Compound; Space group; System; Method; Enthalpy of dissolution per Ca atom [eV]; Solution energy of Ca at the solubility limit [eV]; Misfit volume of Ca [Å^3]
hexagonal B4 Hf1 V1; P6/mmm; single calcium impurity atom; r²SCAN; -0.91; 0.80; 2.7